Simulation summary

crystal & system & theory & remark & result \\
\hline
substrate-free HfO$_2$ film 8 cation layers thick, cut parallel to the (-101) plane of the monoclinic P21/c crystal & clean surface, 1×2 supercell & r²SCAN+rVV10 & not checked against measurements; the k-mesh can miss a band edge & energy from the valence band maximum to the vacuum level (average of both surfaces) 6.90 eV; average electron affinity (EA) of the top and bottom surfaces 2.35 eV; calculated band gap (counting any surface states) 4.55 eV \\
free-standing (001) slab of polar orthorhombic (Pca21) ZrO$_2$ with 6 cation layers & polar direction [001], H$_2$O taken up on top and bottom (4 each per 27 Å² cell), faces identified by the polarization of the freshly cut slab & one-shot HSE06 on r²SCAN+rVV10 orbitals and geometries & not checked against measurements; the film left that phase as it relaxed, and what it became depends on the search; some molecules are loosely bound and turn easily; sensitive to the arrangement of H; the k-mesh can miss a band edge & ionisation potential at the positive polar surface 6.14 eV; ionisation energy I of the surface with negative bound charge 7.65 eV; E$_{vac}$ − E$_{CBM}$ at the positive polar face 1.00 eV; EA of the negatively polarized surface 2.51 eV; calculated band gap (counting any surface states) 5.14 eV \\